Computed values

At the HISS+SOC level, the (100) surface of BaAgBi (space group P4/nmm) (7.5 Å film) shows a computed band gap of 0.6 eV.
At the r2SCAN+rVV10 level, the (1 1 0) facet of Ag₂RhSr₄ (space group C2/m, monoclinic) (13.2 Å film) shows a computed band gap of 0.0 eV.
According to WC, the (11-20) surface of AuAlS2 (space group R-3m) (12.3 Å film) has a computed band gap of 1.7 eV.
According to EV93, the (0 0 1) facet of Al₂IrLa (space group Cmcm, orthorhombic) (14.6 Å film) has a computed band gap of 0.0 eV.
At the PBEsol level, the (010) surface of Zr6FeCo5 (space group Cmmm) (20.0 Å film) shows a computed band gap of 0.0 eV.
According to HSE06, a (010) slab of Cs₂HOCl (about 9 Å thick (on the ordered crystal's own axes)) has a computed band gap of 4.7 eV.
According to PBEsol, Au₆CsFrSe₄ (space group C2/m, monoclinic) has a computed band gap of 1.6 eV.
According to r²SCAN, the (0 1 0) facet of B₄PAs₂Sb (space group Cm, monoclinic) (5.1 Å film) has a computed band gap of 0.0 eV.